Computed values

formula	case	functional	remark	new Cl-Si bond length in the product [Å]
otherwise clean Si0.5Ge0.5(001)-2×1, strained to the lattice of Si (−2.0%)	reaction BCl* → B* + Cl* (decomposition of an adsorbed fragment; the group's Cl moves to a surface Si atom that is two bonds from its site) bridging the two atoms of one dimer (Si and Si), 2.36 nm² cell	r²SCAN+rVV10	one random arrangement of the alloy	2.09